formula  space group  functional  remark  B0 [GPa]
hexagonal Zr₄N₂AsSb  P-6m2, #187  SevenNet-l3i5 (machine-learned potential)  doubtful: it relaxed to a cell whose proportions differ from the given one's by over 8%  166